Simulation summary

compound, functional, remark, substitution energy of Zn for Rh relative to bulk Zn and bulk Rh [eV], segregation energy relative to the equivalent site 3.7 Å below the surface (negative if this site is favored) [eV]
single Zn dopant replacing a host atom 1.8 Å under the Rh(100) surface, rev-vdW-DF2, this method missed its lab check on pure metals, -0.43, -0.10